According to HSE06 with spin–orbit coupling, the interface of InSb0.1875As0.8125 with aluminum antimonide grown on GaSb(110) has a band offset CBM(AlSb) − CBM(InAs0.8125Sb0.1875) of 1.314 eV, a band offset VBM(InAs0.8125Sb0.1875) − VBM(AlSb) of -0.010 eV, a calculated energy gap of InSb0.1875As0.8125 of 0.129 eV and a calculated energy gap of AlSb of 1.433 eV. At the r²SCAN+rVV10 level, BaMoO3(111) grown on Sb2Te(0001) shows an ideal work of separation of 1.32 J m⁻², a closest atomic contact across the interface of 2.57 Å and a work function of BaMoO3 minus that of Sb2Te of -0.42 eV. At the r²SCAN+rVV10 level, TiN(001) on W2B(101) (CuAl2 structure) shows an ideal work of separation of 2.81 J m⁻², a work of adhesion (limited to the metal's work of cohesion) of 2.81 J m⁻², an equilibrium wetting angle θ_eq of 55 deg and an interlayer distance at the interface of 2.09 Å. At the r²SCAN+rVV10 with HSE06 band edges level, I4/mmm WSi2(110) on P63/mmc MoSe2(0001) (remark: this method failed a lab check: a barrier's change between two metals on one substrate) shows an n-type Schottky barrier height of 0.43 eV and a p-type Schottky barrier height of 0.97 eV. According to r²SCAN+rVV10, tantalum pentoxide (100) grown on tetragonal molybdenum dioxide (101) (remark: an idealized interface; this method failed its lab check) has an inverse interfacial capacitance density in the static limit of 0.9 m²/F and an extra SiO₂-equivalent thickness with electronic and lattice screening of 0.3 Å. According to r²SCAN+rVV10, Hf3Si2(100) grown on chromium antimonide (0001) has an ideal work of separation of 3.18 J m⁻², a closest atomic contact across the interface of 2.46 Å and a work function of Hf3Si2 minus that of CrSb of 0.03 eV. According to r²SCAN+rVV10, Fm-3m SrF2(111) on P-6m2 WC(10-10) (remark: this method missed its lab check) has an out-of-plane static dielectric constant of the film of 6.39. According to r²SCAN with HSE06 band edges, PtZn on β-Ga2O3(100) (remark: this method failed its lab check) has an n-type Schottky barrier height of 1.67 eV and a p-type Schottky barrier height of 2.52 eV. According to r²SCAN+rVV10 with HSE06 band edges, lanthanum disilicate (011)/bismuth oxyfluoride (001) has a band offset VBM(La2Si2O7) − VBM(BiOF) of 1.50 eV. At the r²SCAN+rVV10 level, A15 tungsten(111) grown on germanium(111) (remark: this method failed a lab check: work of separation) shows an ideal work of separation of 3.86 J m⁻². At the r²SCAN level, In in place of Ge or Si at the interface of Si0.5Ge0.5 on Ge(001) (1.55×10¹⁴ per cm²) (remark: the alloy is an ordered stand-in) shows an E_rel (Ge site, Si0.5Ge0.5 interior, main interface site = 0) of 0.25 eV and an E_rel (Si site, Si0.5Ge0.5 interior, main interface site = 0) of 0.22 eV. At the r²SCAN+rVV10 level, lithium metasilicate-structured lithium metasilicate (100) covered by molybdenum(110) (remark: this method failed a lab check: a work of adhesion's change between two substrates) shows an ideal work of separation of 0.63 J m⁻², a work of adhesion (limited to the metal's work of cohesion) of 0.63 J m⁻² and an equilibrium wetting angle θ_eq of 144 deg. At the r²SCAN+rVV10 with HSE06 band edges level, I-42d CuGaSe2(110) on I-42d ZnGeP2(110) (remark: not checked against measurements) shows a band offset VBM(CuGaSe2) − VBM(ZnGeP2) of -0.01 eV and a band offset CBM(CuGaSe2) − CBM(ZnGeP2) of -0.51 eV. At the r²SCAN with HSE06 band edges level, the ScPd2Ga/germanium(110) interface (remark: this method failed its lab check) shows an n-type Schottky barrier height of 0.45 eV and a p-type Schottky barrier height of 0.20 eV. According to r²SCAN+rVV10 with HSE06 band edges, germanium monosulfide (001)/rubidium telluride (110) has a band offset VBM(GeS) − VBM(Rb2Te) of 0.02 eV and a band offset CBM(GeS) − CBM(Rb2Te) of -0.81 eV. According to r²SCAN, the Nb6C5/silicon(110) interface has an areal energy density of the interface of 0.89 J m⁻². According to r²SCAN with HSE06 band edges, Hf3Si2 on Si(111), with segregated As (remark: this method failed its lab check) has an n-type Schottky barrier height of 0.28 eV and a p-type Schottky barrier height of 0.84 eV. At the r²SCAN+rVV10 with HSE06 band edges level, F-43m InSb(100) on Pmn21 Te2SO7(010) shows a band offset VBM(InSb) − VBM(Te2SO7) of 2.48 eV and a band offset CBM(InSb) − CBM(Te2SO7) of -2.26 eV. At the r²SCAN+rVV10 with HSE06 band edges level, yttrium fluoride (101)/lanthanum oxysulfide (0001) shows a band offset VBM(YF3) − VBM(La2O2S) of -3.98 eV and a band offset CBM(YF3) − CBM(La2O2S) of 2.25 eV. At the r²SCAN level, Bi in Pt at 600 K shows a GB segregation energy at the energetically preferred site of -1.266 eV and a solute-induced volume change ΔV per solute atom of 8.517 Å3. According to r²SCAN+rVV10, neodymium nitride (100) grown on cesium sulfide (100) has an ideal work of separation of 0.31 J m⁻², a closest atomic contact across the interface of 3.08 Å and an interface dipole Δ of 1.91 eV. According to r²SCAN with HSE06 band edges, ZrPt3 on 3C-SiC(110) (remark: this method failed its lab check) has an n-type Schottky barrier height of 0.75 eV and a p-type Schottky barrier height of 1.47 eV. According to r²SCAN+rVV10, strontium sulfide (100) grown on InGaAs2(100) [zincblende (110)] has an ideal work of separation of 0.37 J m⁻², a closest atomic contact across the interface of 2.74 Å and an interface dipole Δ of -0.90 eV. At the r²SCAN+rVV10 with HSE06 band edges level, Ge2As2Te5(0001)/nickel chloride (0001) shows a band offset VBM(Ge2As2Te5) − VBM(NiCl2) of 2.74 eV and a band offset CBM(Ge2As2Te5) − CBM(NiCl2) of -1.04 eV.